First-principles data

trigonal Ga$_2$TeS (space group P$\bar{3}$m1), nanosheet, 1 layer; HSE06+D3; m$_e$*: 0.21 m_0
cubic Cu$_5$U (space group F$\bar{4}$3m), neutral uranium vacancy ($\mathrm{V_{U}}$), 24-atom cell, U-rich; PET-OMat-S (machine-learned potential); defect formation energy: 1.45 eV
B2 CoSi, iron dopant on a silicon site ($\mathrm{Fe_{Si}}$), 1 in 16; r2SCAN meta-GGA; density of electronic states g(E) within roughly 0.4 eV on either side of the Fermi level: 0.444 states/eV per atom; spin polarization near the Fermi level: -55.76 %; total spin magnetic moment of the cell: 19.43 μ_B; highest spin moment of any atom: 3.133 μ_B
orthorhombic BiY$_3$O$_4$Se$_2$ (space group Amm2); HSE03+SOC; calculated E$_{gap}$: 2.23 eV